| Formula | System | Method | Remark | Quadrupole coupling C_Q of ¹⁷O [MHz] | Field-gradient asymmetry η |
|---|---|---|---|---|---|
| InGaZnO4 (amorphous, low density, 5.53 g/cm³) | O atom (bonded to 3 In and 1 Zn at 1.94 to 2.27 Å), sample 8, generated by quenching, no defect introduced | r2SCAN meta-GGA | such values missed their lab check; a learned potential made the glass | 3.12 | 0.43 |
| amorphous In-Ga-Zn oxide (In:Ga:Zn = 1:2:1) | O atom (bonded to 2 Ga and 2 Zn at 1.88 to 2.03 Å), defect-free, quenched sample 1 | r2SCAN meta-GGA | such values missed their lab check; a learned potential made the glass; the sign means little, as η is near 1 | -1.97 | 0.96 |